First-principles data

fluorinated (001)-oriented m-HfO$_2$ slab with 7.6 bridge-bonded F atoms per nm², B atom (in B2H6; bonded to 4 H, and to Hf of the surface) of reacted B2H6 (rearranged), coverage 0.95 per nm² / HSE06 ΔSCF on r²SCAN+rVV10 geometries (remark: its lab check passed, but had no case like this; one of several forms of this termination; the surface is metastable, as it has a lower form; other products may be lower) / binding energy E$_b$ of the boron 1s level with respect to the vacuum level of the surface without adsorbates (calibrated to one measured line) 193.96 eV
perovskite NaTaO3, (111) film at 0% biaxial strain, space group P21/c, pseudocubic axes a ≤ b ≤ c, single domain at 0 K and fixed strain / r²SCAN+rVV10 with PBEsol's Born charges and ε∞ (remark: this method missed its lab check; functionals give different space groups; the soft mode is very sensitive to the pseudopotentials) / out-of-plane ε$_r$ between E = −1 and +1 MV/cm 109 / out-of-plane induced polarization at 1 MV/cm 9.58 μC/cm2 / electrostatic energy density stored at 1 MV/cm along the film normal 4.29 J/cm³
germanium, substitutional niobium atom (Nb$_\text{Ge}$), charge +1, Nb relaxed off the site, like an interstitial beside a vacancy / DFT-r2SCAN (remark: rough, as its electronic state depends on the k-points) / off-centre shift of niobium relative to the lattice site 2.24 Å
TiO$_2$-terminated (001) face of tetragonal SrTiO$_3$, bare to begin with, after each of 0.8 O per nm² is replaced by 2 Br, reaction O(surface) + Br2(g) → 2 Br(surface) + 1/2 O2(g), 1.21 nm² cell / rev-vdW-DF2//r²SCAN+rVV10 (remark: not checked against measurements) / avg. reaction energy, zero to current coverage -0.44 eV
Si vacancy with added 2 H near the interface of SiO2 on the polar faces of 4H-SiC, 0.7 Å into the 4H-SiC from interface 1, the Si face, (0001), of 4H-SiC against SiO2 / TASK (remark: one site in one model; a metastable level in HSE06; the passivant doesn't stay bonded at the defect; the defect moves or rebonds away from this site; includes a wider rearrangement of the stack; its depth differs with its charge; the same calculation in HSE06 missed its lab check) / thermodynamic charge-state transition energy (+3/+2) measured from the valence band top of 4H-SiC 0.70 eV
Hf$_{0.5}$Zr$_{0.5}$O$_2$ (polar orthorhombic Pca2₁) doped with Na on 6.25% of the cation sublattice and charge-balanced by vacancies on 4.69% of O sites, stress-free, one quasi-random Hf15Zr15Na2O61 cell, single domain, axis 1 the long one and 3 along the polarization as counted from fluorite / r²SCAN+rVV10 (remark: not checked against measurements) / elastic stiffness C$_{44}$ 65 GPa / elastic stiffness C$_{55}$ 65 GPa / elastic stiffness C$_{66}$ 85 GPa
reaction RhCp(CO)* → Rh(CO)* + (Cp)* on Rh(100) / harmonic transition-state theory on rev-vdW-DF2 (remark: this method missed its lab check on barriers; a ligand is bound by another atom than usual; an adsorbate's ring lies on the surface, and has nearly left its metal) / base-10 logarithm of the forward reaction rate constant in s⁻¹ at 200 °C 7.0 / base-10 logarithm of the forward reaction rate constant in s⁻¹ at 300 °C 8.1 / base-10 logarithm of the forward reaction rate constant in s⁻¹ at 400 °C 8.9
P42/nmc tetragonal Hf$_{0.5}$Zr$_{0.5}$O$_2$ containing 9.38% gallium and 9.38% phosphorus on the metal sites, stress-free, one quasi-random Hf13Zr13Ga3P3O64 cell / DFT (LDA) (remark: the same calculation in r2SCAN+rVV10 missed its lab check; the tetragonal cell is distorted, and is tetragonal only on average) / energy difference from the monoclinic phase, E − E$_{monoclinic}$ -35.2 meV per formula unit
HfO$_2$:(Ba,Mo) in the polar Pca2₁ phase, on 3.12% and 3.12% of cation sites respectively, stress-free, one quasi-random Hf30BaMoO64 cell, single domain, axis 1 the long one and 3 along the polarization as counted from fluorite / DFT-PBEsol (remark: not checked against measurements) / elastic stiffness C$_{44}$ 84 GPa / elastic stiffness C$_{55}$ 80 GPa / elastic stiffness C$_{66}$ 118 GPa
bare AlN (10$\bar{1}$0) substrate, surface N atom (bonded to 3 Al, and to Si of the adsorbate; 0.2 Å above the adsorbate-free surface's top heavy atom) beside reacted SiMe3(NHSiMe3) (split into C5H16NSi2 (on Al and N) and CH3 (on Al)), coverage 0.59 per nm² / PBEsol ΔSCF on r²SCAN+rVV10 geometries (remark: its lab check passed, but had no case like this; other products may be lower) / binding energy E$_b$ of the nitrogen 1s level with respect to the vacuum level of the surface without adsorbates (calibrated to one measured line) 402.17 eV / E$_B$(N 1s) − E$_B$(substrate N 1s) 0.81 eV
aqueous [VO(C6H4O2)(H2O)3], octahedral, doublet, ligand bound by 2 phenolic O; ligand, in any protonation state: catecholate / ωB97M-V/SMD//B3LYP-D4 with 12 explicit outer waters / intrinsic atomic orbital charge summed over the explicit outer waters 0.15 e
Cl_O defect in a-In-Ga-O (In/Ga = 1/1), at an O site originally bonded to Ga at 1.83 Å, In at 2.09 Å, In at 2.10 Å / HISS (remark: a learned potential made the glass; not checked against measurements; one site in one model; one of its charges may have a lower form; the ion has left its site, so it's more like an interstitial near a neutral vacancy; includes a lasting rearrangement of the glass) / trap depth E$_c$ − E$_t$ (-/+) -0.51 eV